We ran HSE06 on YLuSb2O8 (space group C2, No. 5) and found that its crystallographic density D_x is 7.227 g/cm³, its mean nearest-neighbor separation is 1.985 Å, its a is 6.904 Å, its b lattice parameter is 10.88 Å, its unit-cell edge length c is 5.009 Å and its lattice parameter β (conventional cell) is 129.1 deg. When the (010) surface of IrP2 (space group P21/c) (11.6 Å film) is calculated with r2SCAN, the valence band maximum below the vacuum level is 5.28 eV. When Ga7AlN6P2 (space group Cm, No. 8) is calculated with HSE06, the calculated largest spacing between adjacent energy levels near the Fermi level is 0.748 eV and the calculated HOMO-LUMO energy gap ΔE_HL is 0.748 eV. When a (100) slab of HfTi4MoN6 (space group C2/m, No. 12) (slab thickness = 9.1 Å) is calculated with r2SCAN+D3(BJ)-ATM, the specific surface energy is 2.91 J m-2.